| Crystal | System | Theory | Remark | Result |
|---|---|---|---|---|
| CH₄ on Si(100)-(2×1) where every dimer carries one OH on one atom and one H on the other, the OH always on the same side of the row | undissociated, 0.85 molecules/nm² | r²SCAN+rVV10 | - | Q_Bader(adsorbate), net 0.00 e; ΔE_vac on adsorption -0.01 eV |
| gas-phase reaction Ir(acac)(cod) → Ir(acac) + cod | acac: acetylacetonato, cod: 1,5-cyclooctadiene | r²SCAN-D4//PBE0-D3(BJ) | not checked against measurements | reaction enthalpy for bond cleavage at 298 K 494.8 kJ/mol |
| Al(CH₃)₂F adsorbate on Al₃Ti(110), Al-terminated | - | optB88-vdW//rev-vdW-DF2 | the same calculation in rev-vdW-DF2 missed its lab check on binding energies; some starts fell apart, so it may be short-lived | harmonic Gibbs free energy of adsorption at 10 Pa and 200 °C 0.02 eV; harmonic Gibbs free energy of adsorption at 10 Pa and 300 °C 0.28 eV; harmonic Gibbs free energy of adsorption at 10 Pa and 400 °C 0.55 eV |
| wurtzite AlN with Ca on 16.7% of the cation sites and Si on 16.7% of the cation sites | stress-free, one quasi-random Al32Ca8Si8N48 cell, single domain | PBEsol | not checked against measurements | stiffness coefficient C11 294 GPa; stiffness coefficient C12 125 GPa; stiffness coefficient C13 101 GPa; stiffness coefficient C33 276 GPa; stiffness coefficient C44 85 GPa |
| Ruddlesden-Popper Sr3Ti2O7 | (001) film clamped to the lattice of SrVO3, space group Ccce, the ideal Ruddlesden-Popper cell's axes a ≤ b, single domain at 0 K and fixed strain | PBEsol | the same calculation in r2SCAN+rVV10 missed its lab check | mean static dielectric constant ε_0 63.1; total (electronic + ionic) out-of-plane dielectric constant 35.8; static κ along the a axis 76.7; static dielectric constant along b 76.7; static relative permittivity along the c axis 35.8 |
| one calcium atom on free-standing graphene with a six-atom hole (one ring) whose 6 rim atoms each carry one hydrogen atom | - | HSE06+rVV10 on r²SCAN+rVV10 geometries | the same calculation in r2SCAN+rVV10 missed its lab check | binding energy at the global-minimum site with respect to the free atom, positive if bound 0.92 eV; transition-state energy for penetration relative to the free atom 0.79 eV; ΔE at the most stable site, relative to an adatom on the defect-free sheet -0.02 eV; energy relative to an adatom on the pristine sheet at the transition state for passing through 1.69 eV |
| SiF₂CH₃ adsorbate on NiSi₂(111), Si-terminated | - | rev-vdW-DF2 | this method missed its lab check | formation energy ΔE_f with respect to gaseous CH₄, SiH₄, HF and H₂ -3.01 eV |
| one Bi atom on suspended single-layer 1H-WSe₂ with a vacancy cluster of one W plus three nearest-neighbour Se atoms, cut from the top face | - | rev-vdW-DF2 on r²SCAN+rVV10 geometries | the same calculation in r2SCAN+rVV10 missed its lab check | binding energy at the global-minimum site with respect to the free atom, positive if bound 2.62 eV; transition-state energy for penetration relative to the free atom -1.29 eV; ΔE at the most stable site, relative to an adatom on the defect-free sheet -2.29 eV; energy relative to an adatom on the pristine sheet at the transition state for passing through -0.96 eV |
| clean W(110) surface | reaction Hf(NMe2)4 → C8H23HfN4* + H* (by C-H scission; Hf(NMe2)4 = tetrakis(dimethylamido)hafnium) at a full inhibitor layer of iodoethane (bound by EtI → C2H4* + I* + ½ H2; 2.7 per nm²), less one molecule per cell,, simulation cell cross-section 1.48 nm² | r²SCAN+rVV10 | the inhibitors move aside, over an unknown barrier; the reference layer relaxed to a lower form | d_TS(C–H), reacting atoms 1.41 Å; d_TS(H–W), reacting atoms 1.79 Å; d_TS(C–W), reacting atoms 2.38 Å |
| K + Ca system (two neutral atoms in free space) | lowest electronic state obtained, classical binary collision, repulsive part of the potential only, energy in the centre-of-mass frame | scalar-relativistic r²SCAN | not checked against measurements | momentum transfer cross-section σ_mt at a collision energy of 100 eV 3.74 Å²; momentum transfer cross-section σ_mt at a collision energy of 300 eV 2.04 Å²; momentum transfer cross-section σ_mt at a collision energy of 1000 eV 0.950 Å²; momentum transfer cross-section σ_mt at a collision energy of 3000 eV 0.416 Å² |
| wurtzite AlN with Ca on 4.17% of the cation sites and Hf on 4.17% of the cation sites | stress-free, one quasi-random Al44Ca2Hf2N48 cell | r2SCAN | the same calculation in r2SCAN+rVV10 missed its lab check | squared thickness-mode coupling factor k_t² 8.7 % |
| an isolated pair of neutral Sr and Sn atoms | lowest electronic state found, relative to the separate atoms | scalar-relativistic LDA | not checked against measurements | interatomic potential at 0.7 Å 954.1 eV; interatomic potential at 0.8 Å 574.7 eV; interatomic potential at 0.9 Å 354.8 eV; interatomic potential at 1 Å 227.8 eV; interatomic potential at 1.1 Å 151.3 eV; interatomic potential at 1.2 Å 102.7 eV |